r²SCAN run on Nb₂RuPtSn₂ in I-42d, No. 122 (remark: without LO-TO splitting) finished: highest phonon wavenumber at q = 0 (without LO–TO splitting) = 238 1/cm
r²SCAN run on Sr₂YCu₂AlO₇ in Ima2, No. 46 (remark: without LO-TO splitting) finished: highest phonon wavenumber at q = 0 (without LO–TO splitting) = 812 1/cm
r²SCAN run on ScNbO₄ (scandium niobate) in I4₁/a, No. 88 (remark: without LO-TO splitting) finished: highest phonon wavenumber at q = 0 (without LO–TO splitting) = 792 1/cm
r²SCAN run on Mg₂Se₃O₈ in C2/c, No. 15 (remark: without LO-TO splitting) finished: highest phonon wavenumber at q = 0 (without LO–TO splitting) = 867 1/cm